Calculated properties

| Crystal | System | Theory | Remark | Log10 of the equilibrium fractional coverage by the intact molecule, ignoring reactions (250 °C) |
|---|---|---|---|---|
| amorphous SiO2 surface bearing 4.1 OH groups per nm² | tetrakis(tert-butoxo)hafnium adsorbed on a full inhibitor layer of acetic acid (bound by AcOH + OH* → C2H3O2* + H2O; 3.4 per nm²), less one molecule per cell,, surface cell area 1.45 nm², p = 10 Pa | transition-state theory on optB88-vdW//r2SCAN+rVV10 | not checked against measurements; one patch of a glass that a learned potential made; the slab has a lower form; with estimated vibrations | -5.6 |